Computed values

Calculations on the 180° polarization domain wall on (11-20) in wurtzite-structure Al0.750Yb0.250N (armchair-type inversion domain boundary, one disorder realization with 240 sites) with r²SCAN+rVV10 yield a mean Al bond length inside a domain of 1.920 Å, a mean Yb bond length inside a domain of 2.173 Å, an average aluminum bond length at the domain wall of 1.914 Å and an average ytterbium bond length at the domain wall of 2.191 Å.
Calculations on interstitial Mo in diamond cubic Si (space group Fd-3m) (charge +1, spin 1/2, about C3v symmetry, nucleus: Si with 4 Si at 2.35 to 2.36 Å, 4.52 Å from the atom with the most spin, mean of 3 alike) with PBEsol on HSE06 geometries (remark: sensitive to the k-mesh; the isotropic part lacks core polarization) yield a ²⁹Si isotropic hyperfine coupling constant of -5.90 MHz and an A_dip(²⁹Si) (A∥ = A_iso + 2A_dip) of -0.45 MHz.